DFT results

* Hg2 Yb1 (P6/mmm): r²SCAN plasma frequency 4.16 eV, vF,rms 4.81 ×10⁵ m/s, product of resistivity and mean free path 14.6 ×10⁻¹⁶ Ω m², minimum unscreened plasma frequency 3.73 eV, largest intraband plasma frequency 4.91 eV, resistivity–mean free path product along the best axis 11.8 ×10⁻¹⁶ Ω m²
* Bi2 Sn1 Y1 (P4/mmm), 119Sn Mössbauer resonance: r2SCAN+rVV10 chemical isomer shift of tin relative to SnO2 or CaSnO3 2.86 mm/s, electric quadrupole splitting at the tin nucleus 3.04 mm/s, electric field gradient (EFG) Vzz at tin nuclei -36.6 ×10²¹ V/m², (Vxx − Vyy)/Vzz at the Sn site 0.00